Computed values

* K2OsO2Br4 in I4/mmm: r²SCAN+rVV10 calculated E$_{g}$ 1.9 eV
* Ba$_{6}$Br$_{2}$ClP$_{3}$ in P$\bar{3}$m1, #164: r²SCAN with spin–orbit coupling hole-band spin splitting 0.00 meV, k-linear spin-splitting coefficient of the valence band 0.00 eV Å, conduction-band spin splitting 0.00 meV, linear spin-splitting coefficient of the conduction band 0.00 eV Å
* Ti4W2C3As3 in C2/c: DFT (r2SCAN) resistivity–mean free path product along the worst axis 30.6 ×10⁻¹⁶ Ω m²
* Ag$_{2}$CuInSe$_{4}$ in I$\bar{4}$2m, #121: DFT (r2SCAN) formation energy from the elements -0.3 eV atom⁻¹